Formula  Symmetry  Functional  Shear modulus (VRH average) [GPa]  VRH Young's modulus [GPa]
ordered YCl$_{1.5}$Br$_{1.5}$  Pm  PET-MAD-S 1.6 (machine-learned potential)  11.48  27.81